Calculated properties

At the ωB97M-V//ωB97X-D3(BJ) level, the gas-phase reaction MoCl5 + Si(OH)(OSiH3)3 → Mo(OH)Cl4 + SiCl(OSiH3)3 (second reactant: a molecular model of a lone silanol; surface modeled: silica) (remark: not checked against measurements) shows a ΔrG(100 °C, 1 bar) of -0.5 kJ mol⁻¹, a ΔrG(200 °C, 1 bar) of -0.4 kJ mol⁻¹, a ΔrG(300 °C, 1 bar) of -0.2 kJ mol⁻¹ and a ΔrG(400 °C, 1 bar) of 0.0 kJ mol⁻¹.

At the ωB97M-V//ωB97X-D3(BJ) level, the gas-phase reaction Hf(CH3O)3Cp + Si(NH2)4 → Hf(CH3O)2(NH2)Cp + Si(NH2)3(OCH3) (second reactant: a molecular model of an amino group; surface modeled: silicon nitride) (remark: not checked against measurements) shows a ΔrG(100 °C, 1 bar) of 12.6 kJ mol⁻¹, a ΔrG(200 °C, 1 bar) of 9.7 kJ mol⁻¹, a ΔrG(300 °C, 1 bar) of 6.8 kJ mol⁻¹ and a ΔrG(400 °C, 1 bar) of 3.8 kJ mol⁻¹.